We ran r²SCAN on one carbon atom introduced into the amorphous Ru37Ta37N26 structure (mean across supercells) (remark: not checked against measurements; an unconverged hop may be higher; a cell of the glass isn't fully settled; the settled glass's own saddles weren't calculated, which makes the barrier unsure; a learned potential made the glass) and found that its zero-point correction to the activation energy of diffusion is -0.02 eV.

When an extra S atom in amorphous Ta4N5 (mean over cells) is calculated with r²SCAN (remark: not checked against measurements; a most stable site has a host atom moved to another place, and a lower one may have been missed; a site's energy may be too low, if the glass itself settled; leaves out a cell with no converged saddle; a learned potential made the glass), the zero-point correction to the activation energy of diffusion is 0.00 eV.